DFT results

Calculations on a solute Cl atom at the [001] symmetric tilt CSL boundary Σ17(410) in fcc Cu (substituting for Cu 1.6 Å from the boundary plane, one solute atom per 0.79 nm²) with r2SCAN meta-GGA (remark: this method missed its lab check) yield a segregation energy relative to a substitutional site in bulk Cu (negative = favorable segregation) of -0.90 eV.
Calculations on Si segregant at the Ti-terminated Cu(111)/TiN(111) coincidence interface (substituting on the most open Cu site, one solute atom per 0.66 nm², matched at 4:3 surface cells, rotated by 30°, TiN strained by -2.4% and -2.4%) with r2SCAN meta-GGA (remark: not checked against measurements; an idealized interface, with no sites tried inside the TiN) yield a segregation energy relative to a substitutional site in bulk Cu (negative = favorable segregation) of -0.35 eV.